DFT results

formula, system, method, remark, result
amorphous Al2O3 with 7.2 OH/nm², "reaction [C6H5FN]* + MoCl5 → Cl* + [C6H5FN]MoCl4 at a full inhibitor layer of FC6H4NH2 (bound by FC6H4NH2 + OH* → C6H5NF* + H2O; 3.6 per nm²), less one molecule per cell,, 1.11 nm² surface unit cell", rev-vdW-DF2//r2SCAN+rVV10, "not checked against measurements; from a constrained structure, not a true saddle; one patch of a glass that a learned potential made; the products lie above the transition state; the slab has a lower form", apparent barrier (transition state vs. separated reactants) 0.14 eV
fluorine-functionalized amorphous HfO2 at a coverage of 6.7 F/nm², "reaction MoCl5 → MoCl4* + Cl*, 1.19 nm² surface unit cell", HSE06-D3(BJ)//r2SCAN+rVV10, not checked against measurements; one patch of a glass that a learned potential made; the slab has a lower form, "annealed-surface reaction energy, separated reactants to adsorbed products -2.50 eV"
clean Ru(0001), "reaction C4H10N* + H2 → BuNH2 + H* at a full inhibitor layer of butylamine (bound by BuNH2 → C4H10N* + ½ H2; 2.5 per nm²), surface cell area 1.57 nm², p = 10 Pa", transition-state theory on r2SCAN+rVV10, this method missed its lab check on layers' densities and losses, "kB T² d ln k_des/dT for the gaseous product at 250 °C 1.41 eV; log₁₀ of the Arrhenius prefactor for desorption of the gaseous reaction product, in s⁻¹, at 250 °C 18.2; base-10 logarithm of the product desorption rate constant in s⁻¹ at 250 °C 4.6"
"O-MoOCl3*-bearing amorphous WO3 surface (4.1 OH per nm², representing native WOx) formed by O-H* + MoOCl4 → O-MoOCl3* + HCl", "H2 adsorbed, surface cell area 1.46 nm², p = 10 Pa", transition-state theory on r2SCAN+rVV10, not checked against measurements; one patch of a glass that a learned potential made; the precursor's own reaction is doubtful; the reference surface relaxed to a lower form, "lg θeq for molecular adsorption at 250 °C, with no reactions considered -7.6"
clean Cu(111), "reaction Ru(chd)(CO)3 → Ru(chd)(CO)2* + CO* (Ru(chd)(CO)3 = tricarbonyl(1,3-cyclohexadiene)ruthenium) at a full inhibitor layer of 3-hexyne (bound by hexyne → C6H9* + ½ H2; 2.7 per nm²), surface cell area 1.48 nm², p = 10 Pa", transition-state theory on rev-vdW-DF2//r2SCAN+rVV10, "not checked against measurements; the product can fall back, so it assumes a further step that takes 1 s; with estimated vibrations", "log10 of the site-normalized net reaction rate in s⁻¹ at 150 °C, with competing channels neglected -18.6; log10 of the site-normalized net reaction rate in s⁻¹ at 250 °C, with competing channels neglected -17.8; log10 of the site-normalized net reaction rate in s⁻¹ at 350 °C, with competing channels neglected -17.2"
hydroxylated wurtzite ZnO(0001) (5.6 bridging OH/nm²), "reaction Ru(dmbd)(CO)3 → RuC9H10O3* (in which the surface's O-H bond parts; Ru(dmbd)(CO)3 = tricarbonyl(2,3-dimethylbutadiene)ruthenium), surface cell area 1.08 nm², p = 10 Pa", transition-state theory on optB88-vdW//r2SCAN+rVV10, "r2SCAN+rVV10 missed its lab check on sticking probabilities; a lower, reacted state exists; the polar slab has an unscreened field; the product can fall back, so it assumes a further step that takes 1 s", "log10 of the site-normalized net reaction rate in s⁻¹ at 150 °C, with competing channels neglected -4.4; log10 of the site-normalized net reaction rate in s⁻¹ at 250 °C, with competing channels neglected -6.8; log10 of the site-normalized net reaction rate in s⁻¹ at 350 °C, with competing channels neglected -8.4; log10 of the site-normalized net reaction rate in s⁻¹ at 450 °C, with competing channels neglected -9.6"
clean Rh(111), "reaction Ru(EtCp)2 → C14H17Ru* + H* (by C-H scission; Ru(EtCp)2 = bis(ethylcyclopentadienyl)ruthenium) at a full inhibitor layer of (dimethylamino)trimethylsilane (bound by SiMe3(NMe2) → SiC5H14N* + ½ H2; 2.0 per nm²), surface cell area 0.99 nm², p = 10 Pa", transition-state theory on optB88-vdW//r2SCAN+rVV10, not checked against measurements; crowded by its periodic images; its electronic state is in doubt; r2SCAN+rVV10's magnetism here may be an artefact; with estimated vibrations, "activation energy of the reaction from the adsorbed state, from the local Arrhenius slope at 250 °C 1.00 eV; base-10 logarithm of the unimolecular rate constant from the adsorbed state in s⁻¹ at 250 °C 3.4"
"disordered RuO2 layer on Ru(0001), with 3.8 OH per nm² (a model of ruthenium's native oxide)", "reaction RuCpEt(CO)2 → RuC7H5O2* + C2H5* (RuCpEt(CO)2 = dicarbonyl(cyclopentadienyl)(ethyl)ruthenium), 1.57 nm² cell, gas at 10 Pa", transition-state theory on r2SCAN+rVV10, this method missed its lab check on sticking probabilities; one patch of a glass that a learned potential made, "log10 of the site-normalized net reaction rate in s⁻¹ at 150 °C, with competing channels neglected -4.0; log10 of the site-normalized net reaction rate in s⁻¹ at 250 °C, with competing channels neglected -3.2; log10 of the site-normalized net reaction rate in s⁻¹ at 350 °C, with competing channels neglected -2.6; log10 of the site-normalized net reaction rate in s⁻¹ at 450 °C, with competing channels neglected -2.5"
"model native oxide of Mo: a-MoO3, 4.1 OH nm⁻²", "reaction C4H12NOSi* + H2 → C4H13NOSi + H* at a full inhibitor layer of bis(dimethylamino)dimethylsilane (bound by SiMe2(NMe2)2 + H* → SiC4H12N* + C2H7N; 2.0 per nm²), 1.46 nm² surface unit cell", r2SCAN+rVV10, one patch of a glass that a learned potential made, H–Mo bond length of the newly formed bond in the product 1.70 Å
bare Mo(110), "tricarbonyl(cycloheptatriene)molybdenum adsorbed on a full inhibitor layer of acetic acid (bound by AcOH → C2H3O* + O* + ½ H2; 3.9 per nm²), 1.54 nm² cell", r2SCAN+rVV10, -, "d(H_mol···O_inh), shortest 2.32 Å; height of the precursor Mo atom above the topmost heavy atom of the undisturbed layer 2.2 Å; Bader net charge of the adsorbate -0.03 e"
clean W(110), "dimethylbis(methylcyclopentadienyl)hafnium adsorbed on a full inhibitor layer of acetic acid (bound by AcOH → C2H3O2* + ½ H2; 7.4 per nm²), less one molecule per cell,, surface cell area 1.48 nm², p = 10 Pa", transition-state theory on optB88-vdW//r2SCAN+rVV10, not checked against measurements; its electronic state is in doubt; with estimated vibrations, "lg θeq for molecular adsorption at 250 °C, with no reactions considered -9.5"
"methylated amorphous SiO2 as a model for SiOCH, with 2.8 Si–CH3 nm⁻² and 1.4 OH nm⁻²", "N2H4 adsorbed on a full inhibitor layer of acetic acid (bound by AcOH + OH* → C2H3O2* + H2O; 0.7 per nm²), 1.45 nm² surface unit cell", transition-state theory on r2SCAN+rVV10, this method missed its lab check on layers' densities and losses; one patch of a glass that a learned potential made; the slab may have a lower form, "lg(k_des/s⁻¹), molecular desorption, T = 150 °C 12.0"
"Si(100)-(2×1), with one Cl on each dimer atom versus amorphous SiO2 with 4.1 OH per nm²", "initial uptake of tricarbonyl(trimethylenemethane)ruthenium with no inhibitor, precursor at 10 Pa", transition-state theory on optB88-vdW//r2SCAN+rVV10 (no better than guessing on published processes), "r2SCAN+rVV10 missed its lab check on sticking probabilities; first steps on ideal surfaces, not a film's selectivity; one patch of a glass that a learned potential made; the limits are for a further step that takes 1 s or no time; the reference surface relaxed to a lower form; the slab has a lower form; this approach missed its lab check on selectivity", lower bound on log10 of the uptake rate on chlorine-terminated silicon relative to SiO2 at 250 °C -11.2; lower bound on log10 of the uptake rate on chlorine-terminated silicon relative to SiO2 at 350 °C -8.9; upper bound of log₁₀ of the uptake rate on chlorine-terminated silicon relative to SiO2 at 250 °C -8.9; upper bound of log₁₀ of the uptake rate on chlorine-terminated silicon relative to SiO2 at 350 °C -5.0
amorphous Si3N4 with 4.3 NH2 and 4.3 NH per nm², "bis(hexafluoroacetylacetonato)copper adsorbed, 2.33 nm² cell", r2SCAN+rVV10, "not checked against measurements; a lower, reacted state exists; one patch of a glass that a learned potential made; the slab has a lower form", "energy of molecular adsorption, with negative values meaning bound -1.72 eV"
w-CoO(0001) with a bridging OH density of 5.7 × 10¹⁴ cm⁻² (Co native oxide model), "reaction O-H* + Hf(NMe2)4 → O-Hf(NMe2)3* + HNMe2 (Hf(NMe2)4 = tetrakis(dimethylamido)hafnium) at a full inhibitor layer of 3-hexyne (bound by hexyne + H* → C6H11*; 2.8 per nm²), surface cell area 1.40 nm², p = 10 Pa", transition-state theory on r2SCAN+rVV10, "not checked against measurements; from a constrained structure, not a true saddle; with estimated vibrations", log10 of the frequency factor for reaction of the adsorbed molecule in s⁻¹ at 250 °C 9.9; base-10 logarithm of the unimolecular rate constant from the adsorbed state in s⁻¹ at 250 °C -29.1
bare C54-TiSi2(001), "H2 adsorbed on a full inhibitor layer of aniline (bound by aniline → C6H6N* + H*; 4.5 per nm²), 1.57 nm² cell", r2SCAN+rVV10, the slab has a lower form, shortest distance from the molecule's H to the surface's Ti 2.02 Å; (d_ads − d_gas)/d_gas for the molecule's most stretched H-H bond 6 %; Bader net charge of the adsorbate -0.06 e
bare TiN(100) surface, "reaction Mo(cht)(CO)3 → C10H7MoO3* + H* (by C-H scission, on the surface's metal atoms; Mo(cht)(CO)3 = tricarbonyl(cycloheptatriene)molybdenum) at a full inhibitor layer of ethanol (bound by EtOH → C2H5O* + ½ H2; 6.7 per nm²), surface cell area 1.78 nm², p = 10 Pa", transition-state theory on rev-vdW-DF2//r2SCAN+rVV10, "not checked against measurements; from a constrained structure, not a true saddle; its electronic state is in doubt; other bonds change too; with estimated vibrations", base-10 logarithm of the unimolecular rate constant from the adsorbed state in s⁻¹ at 250 °C -20.4
hydroxylated monoclinic ZrO2(-111) facet bearing 4.5 bridging OH groups per square nanometer, "reaction [C2H5O]* + MoCl5 → Cl* + [C2H5O]MoCl4 at a full inhibitor layer of ethanol (bound by EtOH + OH* → C2H5O* + H2O; 4.5 per nm²), less one molecule per cell,, 1.33 nm² surface unit cell", rev-vdW-DF2//r2SCAN+rVV10, not checked against measurements; in the adsorbed product the ligand only bridges to the surface, "reaction energy before product desorption, relative to the separated reactants -1.81 eV"
2×1-reconstructed Si(100) with both atoms of each dimer terminated by one H apiece, "reaction MoO2(acac)2 → MoO2(acac)* + acac* (opening one of the surface's Si-Si bonds; MoO2(acac)2 = bis(acetylacetonato)dioxomolybdenum), 2.36 nm² surface unit cell", r2SCAN+rVV10, this method missed its lab check on barriers; a higher saddle may lie on the way; an unconfirmed saddle, activation barrier relative to the adsorbed state 1.74 eV; apparent barrier (transition state vs. separated reactants) 0.96 eV
clean Ir(111), "reaction Hf(NMe2)4 → C8H23HfN4* + H* (by C-H scission; Hf(NMe2)4 = tetrakis(dimethylamido)hafnium) at a full inhibitor layer of (dimethylamino)trimethylsilane (bound by SiMe3(NMe2) → SiC5H14N* + ½ H2; 1.9 per nm²), 1.59 nm² surface unit cell", r2SCAN+rVV10, -, Bader charge on the reacting Ir atom in the transition state 0.00 e; Bader charge on the reacting C atom in the transition state 0.36 e; Bader charge on the reacting H atom in the transition state 0.02 e
"Si0.5Ge0.5(100), with OH on each dimer's Si and H on its Ge, on alternate sides of the row", "HfCl4 adsorbed, 1.22 nm² cell", transition-state theory on r2SCAN+rVV10, not checked against measurements; one random arrangement of the alloy, "activation energy of non-dissociative desorption at 250 °C (Arrhenius) 1.10 eV; log10 A (s⁻¹), molecular desorption, 250 °C 17.1; lg(k_des/s⁻¹), molecular desorption, T = 150 °C 4.0; lg(k_des/s⁻¹), molecular desorption, T = 250 °C 6.5; lg(k_des/s⁻¹), molecular desorption, T = 350 °C 8.2; lg(k_des/s⁻¹), molecular desorption, T = 450 °C 9.4"
"Cu2O(100) with 5.6 bridging OH per nm² (a model of copper's native oxide), carrying the product of O-H* + Ru(EtCp)(dmpd) → O-Ru(EtCp)* + Hdmpd", "reaction Ru(EtCp)* + H2 → RuH* + EtCpH, surface cell area 1.43 nm², p = 10 Pa", transition-state theory on rev-vdW-DF2//r2SCAN+rVV10, not checked against measurements; the precursor's own reaction is doubtful, kB T² d ln k_des/dT for the gaseous product at 250 °C 2.54 eV; base-10 logarithm of the product desorption rate constant in s⁻¹ at 250 °C -4.6
hydroxylated (0001) surface of hexagonal La2O3 with 10.0 OH groups per nm², "reaction HfCl4 → HfCl3* + Cl* at a full inhibitor layer of aniline (bound by aniline + OH* → C6H6N* + H2O; 3.3 per nm²), surface cell area 1.20 nm², p = 10 Pa", transition-state theory on rev-vdW-DF2//r2SCAN+rVV10, "not checked against measurements; a surface atom is drawn up, over an unknown barrier; from a constrained structure, not a true saddle; other bonds change too; the product can fall back, so it assumes a further step that takes 1 s; the slab has a lower form; the surface has many forms, and lower ones may exist; the top may be a constrained point on the way into the layer; with estimated vibrations", "log10 of the site-normalized net reaction rate in s⁻¹ at 150 °C, with competing channels neglected -5.3; log10 of the site-normalized net reaction rate in s⁻¹ at 250 °C, with competing channels neglected -5.2; log10 of the site-normalized net reaction rate in s⁻¹ at 350 °C, with competing channels neglected -6.5"
clean Pt(111), "reaction MoO2(acac)2 → MoO2(acac)* + acac* (MoO2(acac)2 = bis(acetylacetonato)dioxomolybdenum), 1.67 nm² surface unit cell", rev-vdW-DF2//r2SCAN+rVV10, r2SCAN+rVV10 missed its lab check on barriers; a lower path may exist; a structure isn't fully relaxed; its electronic state is in doubt; the saddle covers only part of the step, apparent barrier (transition state vs. separated reactants) -0.30 eV